Calculations on orthorhombic Ta2CuCo3Al3 (Amm2) with GGA-PBEsol yield a density of states within about 0.4 eV of the Fermi level of 0.659 states/eV per atom. Calculations on Pd8As2P (C2/m) with r²SCAN yield a density of states within about 0.4 eV of the Fermi level of 0.329 states/eV per atom.